When Pt3Bi2Sb (Cmcm) is calculated with r2SCAN, intrinsic part, bands filled at 300 K, the spin Hall conductivity (r2SCAN) is 424 ħ/e S/cm and the SHC for spin along the spin-current direction (r2SCAN) is 344 ħ/e S/cm.
When BaRu2H6 (P41212) is calculated with r2SCAN, the net magnetic moment μ is 0.00 Bohr magnetons per atom.
We ran HSE06 on BaWO3F2 (Pmn21) and found that its theoretical direct gap Eg^dir is 5.53 eV, its theoretical energy gap including spin-orbit interaction is 5.40 eV, its mass per unit volume is 5.71 g/cm3 and its ΔE vs. competing phases is 16 meV per atom.
We ran r2SCAN on NaBO2 (P63/m) and found that its net magnetic moment μ is 0.00 Bohr magnetons per atom.
When PbBiTe2 (R-3m) is calculated with r2SCAN, the ratio of the two largest principal plasma energies (smaller/larger) is 0.67, the α_sol (flat surface) is 30 %, the T_vis (daylight, 10 nm thick film) is 9 %, the plasmonic quality factor −ε1/ε2 at 532 nm is 0.94, the reflectivity at 532 nm is 77 % and the difference in reflectivity between polarization directions at a wavelength of 532 nm is 2 points.
When Ti11Ge4Si (I422) is calculated with r2SCAN, the formation energy per atom is -0.56 eV per atom.
When ZrNiAl2 (Cmcm) (spin-orbit: if heavy) is calculated with phonons alone in r2SCAN, at 300 K, the r2SCAN electron-phonon resistivity at room temperature, SOC-corrected where applicable is 27.85 μΩ cm and the electron MFP at room temperature (r²SCAN, incl. SOC correction if any) is 7.9 nm.
When VRu2Rh8Ir (P4/mmm) is calculated with r2SCAN, from the Fermi surface, the average Drude plasma frequency is 6.02 eV.